HSE06 + SOC run on Pb₂AuI₇ in #2, electron carriers finished: maximum power factor divided by relaxation time at 300 K = 26 ×10¹⁰ W/(m K² s), maximum power factor divided by relaxation time at 600 K = 38 ×10¹⁰ W/(m K² s), maximum power factor divided by relaxation time at 900 K = 38 ×10¹⁰ W/(m K² s)